When GaMe3 adsorbed on Mo(110), with half a layer of O in threefold hollows (2×1) (coverage 0.89 per nm², intact) is calculated with r2SCAN+rVV10 (remark: not checked against measurements; at best metastable, as a reacted form is lower in r2SCAN+rVV10), the ΔE_ads (negative means binding) is -0.92 eV.
When iPrOH adsorbed on amorphous Al2O3 with 7.2 OH per nm² (coverage 0.90 per nm², intact) is calculated with HSE06-D3//r2SCAN+rVV10 (remark: not checked against measurements; one small patch, and a learned potential made the glass; the surface is metastable, as it has a lower form), the ΔE_ads (negative means binding) is -1.19 eV.
We ran optB88-vdW//rev-vdW-DF2 on SiH3CH2CHCH2(ads) on CoSi(100) with Co/Si termination (remark: the same calculation in rev-vdW-DF2 missed its lab check; some starts fell apart, so it may be short-lived) and found that its binding energy to the surface (negative if bound) is -2.09 eV and its energy of formation from CH4(g), SiH4(g) and H2(g) is 0.92 eV.
When TiCl4 on an a-HfO2 surface with an OH density of 6.7 nm⁻² (coverage 0.84 per nm², intact) is calculated with RPA@PBEsol//r2SCAN+rVV10 (remark: not checked against measurements; one small patch, and a learned potential made the glass; a bond of the surface opens), the ΔE_ads (negative means binding) is -2.07 eV.
We ran RPBE//rev-vdW-DF2 on N2 adsorbed on the Ru(0001) surface precovered with 9.8 × 10^14 NH/cm² (1.02 nm² cell) (remark: the same calculation in rev-vdW-DF2 missed its lab check on clean surfaces; the layer rearranges into a higher form than its reference, and a lower one may exist) and found that its binding energy to the surface (negative if bound) is 0.26 eV and its E_ads − E_ads(clean surface), positive if weaker is 0.57 eV.
When SiMe3(NHSiMe3) adsorbed on amorphous SiO2 with 4.1 Si-CH3 per nm² (coverage 0.69 per nm², intact) is calculated with RPBE-D3//r2SCAN+rVV10 (remark: not checked against measurements; one small patch, and a learned potential made the glass), the ΔE_ads (negative means binding) is -0.73 eV.
When HNMe2 adsorbed on Si0.5Ge0.5(100)-(2×1), with one Cl on each dimer atom (coverage 0.82 per nm², intact) is calculated with RPBE-D3//r2SCAN+rVV10 (remark: not checked against measurements; one random arrangement of the alloy; a bond of the surface opens), the ΔE_ads (negative means binding) is -0.31 eV.
When HiPr-amd adsorbed on Al/Ni-terminated NiAl(110) (HiPr-amd: N,N'-diisopropylacetamidine) is calculated with r2SCAN+rVV10//rev-vdW-DF2 (remark: the same calculation in rev-vdW-DF2 missed its lab check), the binding energy to the surface (negative if bound) is -1.47 eV and the energy of formation from CH4(g), NH3(g) and H2(g) is 6.13 eV.
When HCl adsorbed on fluorinated anatase TiO2(001), with 4.7 terminal F per nm² (coverage 0.78 per nm², intact) is calculated with rev-vdW-DF2//r2SCAN+rVV10 (remark: not checked against measurements; the real surface's reconstruction is left out), the ΔE_ads (negative means binding) is -0.32 eV.
We ran r2SCAN+rVV10 on TiF4/Ir(111), clean surface (coverage 0.98 per nm², intact) (remark: this method missed its lab check) and found that its ΔE_ads (negative means binding) is -0.59 eV.
We ran rev-vdW-DF2//r2SCAN+rVV10 on atomic Cl adsorbed on bare Si(111), with adatoms and rest atoms (2×2) (coverage 0.65 per nm²) (remark: the same calculation in r2SCAN+rVV10 missed its lab check; the gap nearly closes, so it's sensitive to the cell and method) and found that its ΔE_ads (negative means binding) is -3.87 eV and its adsorption energy with respect to 1/2 Cl2(g) is -2.46 eV.
When SiMe3Cl adsorbed on GaN(0001), with NH2 on three in four of the top Ga atoms and NH3 on the rest (coverage 0.95 per nm², intact) is calculated with RPBE-D3//r2SCAN+rVV10 (remark: not checked against measurements; the slab has an unscreened polarization field), the ΔE_ads (negative means binding) is -0.42 eV.
We ran r2SCAN+rVV10 on SiCl4 adsorbed on Cu(100), with half a layer of Cl in fourfold hollows (c(2×2)) (coverage 0.99 per nm², intact) (remark: not checked against measurements) and found that its ΔE_ads (negative means binding) is -0.37 eV.
When CH2NH(ads) on TaSi2(10-12) with Si termination is calculated with RPBE//rev-vdW-DF2 (remark: the same calculation in rev-vdW-DF2 missed its lab check; the surface itself rearranges), the binding energy to the surface (negative if bound) is -1.19 eV and the energy of formation from CH4(g), NH3(g) and H2(g) is 1.27 eV.
When NiF2 adsorbed on the (010) surface of NiSi with mixed Ni/Si termination (lattice parameters b < a < c) is calculated with rev-vdW-DF2 (remark: this method missed its lab check; some starts fell apart, so it may be short-lived), the binding energy to the surface (negative if bound) is -3.29 eV and the formation energy w.r.t. Ni(s) + HF(g) + H2(g) is -0.73 eV.
When the CHF3/wurtzite ZnO(10-10) adsorption system, fluorinated surface with 11.9 fluorine atoms/nm² (coverage 0.75 per nm², intact) is calculated with r2SCAN+rVV10 (remark: not checked against measurements; the surface is metastable, as it has a lower form), the ΔE_ads (negative means binding) is -0.43 eV.
We ran r2SCAN+rVV10 on HCl on clean diamond(100) with an (2×1) reconstruction of unbuckled dimers (coverage 0.99 per nm², intact) (remark: this method missed its lab check; a lower magnetic state wasn't used; at best metastable, as a reacted form is lower in r2SCAN+rVV10) and found that its ΔE_ads (negative means binding) is -0.24 eV.
We ran r2SCAN+rVV10//rev-vdW-DF2 on CoI2(ads) on CoSi2(111) with Si termination (remark: the same calculation in rev-vdW-DF2 missed its lab check) and found that its binding energy to the surface (negative if bound) is -3.50 eV and its formation energy w.r.t. Co(s) + HI(g) + H2(g) is -2.98 eV.
When HfCp(NMe2)3 adsorbed on Co(0001), with a full layer of H in fcc hollows (coverage 1.19 per nm², intact) is calculated with r2SCAN+rVV10 (remark: not checked against measurements), the ΔE_ads (negative means binding) is -1.00 eV.
When NH2 adsorbed on fluorinated bixbyite Y2O3(111), with 3.1 bridging F per nm² (coverage 0.52 per nm², intact) is calculated with r2SCAN+rVV10 (remark: not checked against measurements), the ΔE_ads (negative means binding) is -0.90 eV.
When ScCp3 adsorbed on Al/Sc-terminated Al3Sc(111) is calculated with rev-vdW-DF2 (remark: this method missed its lab check), the binding energy to the surface (negative if bound) is -1.47 eV and the formation energy w.r.t. Sc(s) + CH4(g) + H2(g) is 13.21 eV.
We ran rev-vdW-DF2 on BCl3 adsorbed on a bare TiN(100) slab (coverage 0.86 per nm², intact) (remark: the same calculation in r2SCAN+rVV10 missed its lab check) and found that its ΔE_ads (negative means binding) is -2.14 eV.
When BF3/rutile SnO2(110), hydroxylated (terminal OH: 4.7 nm⁻², bridging OH: 4.7 nm⁻²) (coverage 0.78 per nm², intact) is calculated with rev-vdW-DF2//r2SCAN+rVV10 (remark: not checked against measurements; depends on the slab's thickness; a bond of the surface opens), the ΔE_ads (negative means binding) is -1.05 eV.
We ran RPBE//rev-vdW-DF2 on SiH3Br(ads) on Mo5Si3(110) with Si termination (remark: the same calculation in rev-vdW-DF2 missed its lab check) and found that its binding energy to the surface (negative if bound) is -0.55 eV and its energy of formation from SiH4(g), HBr(g) and H2(g) is -1.23 eV.
When SiCl3OH(ads) on Mo3Si(110) with Si termination is calculated with optB88-vdW//rev-vdW-DF2 (remark: the same calculation in rev-vdW-DF2 missed its lab check), the binding energy to the surface (negative if bound) is -0.68 eV and the ΔEf [H2O(g)/SiH4(g)/HCl(g)/H2(g) reference] is -4.07 eV.
We ran RPA+rSE@PBEsol//r2SCAN+rVV10 on H2S adsorbed at a hydroxylated β-Ga2O3(010) surface with 5.8 singly coordinated and 5.8 bridging OH per nm² (coverage 0.73 per nm², intact) (remark: not checked against measurements) and found that its ΔE_ads (negative means binding) is -0.56 eV.
When Ta(NMe2)5 adsorbed on bare C54-TiSi2(001) (coverage 0.64 per nm², intact) is calculated with rev-vdW-DF2 (remark: not checked against measurements; the thin slab distorts; the surface is metastable, as it has a lower form; at best metastable, as a reacted form is lower in r2SCAN+rVV10), the ΔE_ads (negative means binding) is -1.46 eV.
When MeOH adsorbed on bare θ-TaN(0001), ending in Ta (coverage 1.12 per nm², intact) is calculated with rev-vdW-DF2 (remark: the same calculation in r2SCAN+rVV10 missed its lab check; the surface is metastable, as it has a lower form; at best metastable, as a reacted form is lower in r2SCAN+rVV10), the ΔE_ads (negative means binding) is -0.98 eV.
We ran HSE06-D3//r2SCAN+rVV10 on Al(NMe2)3 adsorbed on a free monolayer of MoS2 (coverage 0.72 per nm², intact) (remark: not checked against measurements; counts from the monomer, though the vapour can be largely dimers) and found that its ΔE_ads (negative means binding) is -1.06 eV.
We ran HSE06-D3//r2SCAN+rVV10 on ZrCl4 adsorbed on monolayer WS2 (freestanding) (coverage 0.72 per nm², intact) (remark: not checked against measurements) and found that its ΔE_ads (negative means binding) is -0.81 eV.
When benzotriazole adsorbed on 4H-SiC(0001), with one OH on each top Si atom (coverage 1.02 per nm², intact) is calculated with ωB97M-V//r2SCAN+rVV10 (remark: not checked against measurements; an idealized termination), the ΔE_ads (negative means binding) is -0.74 eV.
When H2O on hydroxylated SrO-terminated tetragonal SrTiO3(001) with 3.3 μ2-OH (Sr–OH–Sr) and 3.3 lattice OH per nm² (coverage 0.83 per nm², intact) is calculated with ωB97M-V//r2SCAN+rVV10 (remark: not checked against measurements; the real surface's reconstruction is left out; the surface is metastable, as it has a lower form), the ΔE_ads (negative means binding) is -0.90 eV.